Calculated properties

Crystal & Space group & Theory & Remark & Heat of formation [eV atom⁻¹] \\
\hline
NaBiO3 & R3c & DFT-PBE & doubtful: it includes the strain energy of another functional's geometry & -1.03 \\
Co$_{6}$HfSi$_{2}$Ge$_{4}$ & P$\bar{6}$m2, hexagonal & optB88-vdW & - & -0.34 \\
Co$_{4}$NbTa & P$\bar{6}$m2, hexagonal & DFT-PBE & doubtful: it includes the strain energy of another functional's geometry & -0.18 \\
Ge$_{5}$HfN$_{8}$ & I$\bar{4}$, tetragonal & DFT-PBEsol & doubtful & -0.35 \\